r2SCAN+rVV10 run on trigonal Ni2SiTe4 (space group P-3m1) finished: mass density = 7.10 g/cm^3, energy relative to the most stable decomposition products = 28 meV/atom, cohesive energy = 3.74 eV atom⁻¹, density of states at the Fermi energy = 0.44 per eV per atom